crystal	space group	system	theory	remark	result
Si	-	nitrogen interstitial next to tin on a lattice site, net magnetization 1 μB (q = 0), 0 μB (q = -1), metastable geometry for q = 0	HISS	such barriers missed their lab check, and real ones can be far lower	classical electron-capture energy barrier from the crossing of the configuration-coordinate curves, initial charge 0 0.03 eV; Marcus barrier for electron capture in charge state 0 0.03 eV; Marcus barrier for hole capture in charge state -1 1.28 eV
bond-switching model of amorphous SiO2 at normal density	-	one Xe atom, most favorable site in one cell, center to nearest glass atom 3.22 Å before insertion, shortest contact after insertion 3.30 Å for Xe–O	r2SCAN+rVV10	not checked against measurements; the glass is a bond-switching model	dissolution energy (referenced to the free gas, negative if favorable) -0.25 eV; zero-point correction to the dissolution energy 0.01 eV
hexagonal Ti5Si3	P63/mcm, No. 193	lanthanum diffusing by the vacancy mechanism, at a Ti lattice site with a paired Ti vacancy, rich limits bounded by the pure elements or by spontaneously forming vacancies, no competing compounds included	RPBE on r2SCAN geometries	the same calculation in r2SCAN missed its lab check; an upper bound; diffusion in real samples may be far faster	Q with thermal equilibrium vacancies (Ti-rich limit) 4.96 eV; Q with thermal equilibrium vacancies (Si-rich limit) 3.76 eV
the gas-phase abstraction Ir(acac)(cod) + CH3 → Ir(cyclo[CH2CH2CHCHCH2CHCHCH])(acac) + CH4	-	acac: acetylacetonate, cod: 1,5-cyclooctadiene	transition-state theory with Eckart tunneling on r2SCAN-D4//ωB97X-D3(BJ)	not checked against measurements	decadic logarithm of the reaction rate constant in cm³ per molecule per second at 100 °C in the high-pressure limit -15.1; decadic logarithm of the reaction rate constant in cm³ per molecule per second at 200 °C in the high-pressure limit -14.8; decadic logarithm of the reaction rate constant in cm³ per molecule per second at 300 °C in the high-pressure limit -14.5; decadic logarithm of the reaction rate constant in cm³ per molecule per second at 400 °C in the high-pressure limit -14.2
amorphous ternary oxide containing gallium and zinc in a mole ratio of 2 to 1	-	O atom (bonded to 1 Ga and 2 Zn; 2.10 Å from the defect) at an O vacancy with one H 3.6 Å away (charge -1; as H on metal; the missing O was bonded to 2 Ga and 1 Zn; the metals nearest to the vacant site are Ga at 1.5 Å, Ga at 1.6 Å, Zn at 2.1 Å, Ga at 3.2 Å and Ga at 3.2 Å)	DFT-r2SCAN	such values missed their lab check; a learned potential made the glass; metals trap two of the electrons; includes a lasting rearrangement of the glass	¹⁷O quadrupolar coupling constant C_Q 4.32 MHz; EFG tensor asymmetry 0.58
clean GaAs(110)	-	reaction NH3(g) → NH2* + H* (dissociative adsorption; NH2 goes to the Ga atom and H to the As atom) at two bonded surface atoms (bare Ga and bare As), 1.35 nm² cell	r2SCAN+rVV10	-	Bader partial charge of the reacting arsenic atom at the transition state -0.61 e; Bader partial charge of the reacting gallium atom at the transition state 0.99 e; Bader partial charge of the reacting nitrogen atom at the transition state -1.21 e; Bader partial charge of the reacting hydrogen atom at the transition state 0.10 e
clean (010) surface of β-Ga2O3	-	Cl atom (bonded to 2 Ga of the surface) of reacted HfCl4 (split into Cl3Hf (on Ga and O) and Cl (on Ga)), areal coverage of 0.73 per square nanometer	PBEsol ΔSCF on r2SCAN+rVV10 geometries	not checked against measurements; the surface is metastable, as it has a lower form; other products may be lower	Cl 2p3/2 core-electron binding energy shift (ΔCEBE) relative to Cl bound to Hf in an isolated HfCl4 molecule -0.52 eV
fluorinated monoclinic ZrO2(-111), with 18.0 F per nm²	-	etch step HF(g) → F (on 1 Zr) + H (on 1 O), with the surface's Zr-F and Zr-F formed, and O-Zr and Zr-F parted (HF splitting its H-F bond, starting over Zr and O), 1.33 nm² cell	r2SCAN+rVV10	not checked against measurements; a higher saddle may lie on the way; the saddle covers only a later part of the step; the surface is metastable, as it has a lower form	forward barrier from the adsorbed state 1.01 eV; ETS (relative to separated reactants) 0.22 eV
adsorbate-free Ru(0001)	-	Cl atom (bonded to Nb, and to 2 Ru of the surface; one of 2 alike) of intact adsorbed NbCl5, areal coverage of 0.99 per square nanometer	r2SCAN ΔSCF on r2SCAN+rVV10 geometries	not checked against measurements	ΔEB(Cl 2p3/2) + Φ(adsorbate-free surface), relative to the average over 5 Cl bonded to Nb in gaseous NbCl5 -1.96 eV; initial-state part of the Cl 2p3/2 shift (relative to Cl bonded to Nb in gaseous NbCl5, a mean over 5 such atoms, after adding the adsorbate-free surface's work function) 0.58 eV; final-state (screening) part of the Cl 2p3/2 shift (relative to Cl bonded to Nb in gaseous NbCl5, a mean over 5 such atoms, after adding the adsorbate-free surface's work function) -2.54 eV
near-interface V_O–F defect in the m-HfO2(001)/a-SiO2 stack	-	located in the monoclinic-phase HfO2, 0.7 Å off interface #1	HISS	one site in one model; a metastable level in HSE06; its rebonding leaves an atom further out short of a bond; the same calculation in HSE06 missed its lab check	trap level Et(+1/0) above EV of monoclinic HfO2 5.74 eV; trap level Et(0/-1) above EV of monoclinic HfO2 5.40 eV
the intermediate in the aqueous cleavage of the Si-Si bond of SiF3-SiH2OH (a cluster model of silicon) by HF	-	3 further explicit waters, etchant at 1 mol/L, associative path; at this point: adduct	B3LYP-D4/C-PCM	-	length of the Si–Si bond to the leaving group 2.384 Å; new Si–O bond length 2.066 Å; entering group–reaction centre–leaving group bond angle 90 °
m-HfO2	-	nickel interstitial, total spin moment of 1 μB in the -1 charge state and 0 μB in the -2 charge state	HISS	one charge is never the lowest (negative U); a lower electronic state was found; one vibration describes it poorly; the host also self-traps holes; such values missed their lab check	FWHM at 0 K of the luminescence from hole capture by a centre of charge -2 0.45 eV
the aqueous cleavage of the Si-O bond of Si(OH)3-OH by HF	-	4 further explicit waters, etchant at 1 mol/L, associative path	ωB97M-V/C-PCM//B3LYP-D4	this method missed its lab check	maximum Gibbs energy rise from the reactants or any minimum to a later transition state at 25 °C 68.0 kJ/mol; lg(k/s⁻¹) per bond from Eyring theory at 25 °C and c(etchant) = 1 mol/L 0.9
orthorhombic Ni2Si	Pnma, No. 62	diffusion of interstitial tin, short axis b, intermediate axis a, long axis c	DFT-r2SCAN	-	net atomic charge of Sn from Bader analysis, lowest-energy state 0.59 e; magnetic moment of the tin atom in the minimum-energy configuration 0 μ_B; relaxation volume in the lowest-energy state 27.8 Å3; shortest Sn-Ni distance in the lowest-energy state 2.43 Å; shortest Sn-Si distance in the lowest-energy state 2.79 Å
near-interface Ga dangling bond (N3 backbonds) + SH, Si3N4 on polar GaN	-	0.6 Å from the Si3N4/Ga-face GaN(0001) interface (interface 1), on the GaN side	HISS	one site in one model; the site was built around H, so may be tight; a lower structure may be missing; not checked against measurements	EB vs. free SH radical, positive if bound, constant charge 0 1.54 eV; binding energy (positive if bound) relative to a free SH radical, Fermi level at mid-gap of GaN 0.56 eV; binding energy (positive if bound) relative to a free SH radical, Fermi level at the CBM of GaN 1.14 eV
amorphous indium gallium zinc oxide with an atomic ratio of In:Ga:Zn = 5:1:3	-	O atom (neighbours Zn at 1.97 Å (which has 4 O), In at 2.18 Å (5 O), In at 2.20 Å (6 O), In at 2.25 Å (6 O)), defect-free, melt-quenched sample 5	HSE06 ΔSCF on r2SCAN geometries	not checked against measurements; a learned potential made the glass	oxygen 1s core-level binding energy minus its mean value in the film without defects -0.19 eV